Simulation summary

PBEsol ΔSCF on r²SCAN+rVV10 geometries predicts that a surface Ru atom (bonded to O and 9 Ru, and to Ti of the adsorbate; 1.2 Å below the adsorbate-free surface's top heavy atom) beside reacted TiI4 (split into ITi (on O and Ru) and 3 × I (on Ru)) on Ru(0001) surface with a 1/4 ML p(2×2) oxygen adlayer in hcp hollow sites (coverage 0.99 per nm²) (remark: its lab check passed, but had no case like this; other products may be lower) has a Ru 3d5/2 core-electron binding energy (CEBE) from EF on a scale anchored to one measured line of 279.90 eV and a Ru 3d5/2 BE shift from the substrate signal of -0.10 eV.